formula	system	functional	remark	F 1s core ionization energy (relative to the vacuum level of the surface with no adsorbate, calibrated using one experimental peak) [eV]
AlN(0001), with three F for every four top Al atoms	surface F atom (bonded to Al; 0.1 Å below the adsorbate-free surface's top heavy atom; one of 6 alike) beside intact adsorbed SiMe3(NMe2), coverage 1.00 per nm²	PBEsol ΔSCF on r2SCAN+rVV10 geometries	its lab check passed, but had no case like this; the slab has an unscreened polarization field; the slab's own field lowers the top's lines by roughly 0.55 eV against the substrate's; a bond of the surface opens	690.21
aminated monoclinic HfO2(001), with 3.8 bridging NH2 and 3.8 bridging OH per nm²	F atom (in F2N; bonded to N; F-N 1.39 Å) of reacted NF3 (split into F2N (on N) and F (on Hf)), coverage 0.95 per nm²	HSE06 ΔSCF on r2SCAN+rVV10 geometries	its lab check passed, but had no case like this; the surface is metastable, as it has a lower form; other products may be lower; less sure, as electrons probably drifted into a level that the hole pulls down	692.35
bare Cu2O(111)	F atom (bonded to Cu of the surface) of reacted HF (split into F (on Cu) and H (on O)), coverage 0.81 per nm²	PBEsol ΔSCF on r2SCAN+rVV10 geometries	its lab check passed, but had no case like this; another termination may be more stable; the surface is metastable, as it has a lower form; includes a rearrangement of the slab; other products may be lower	688.13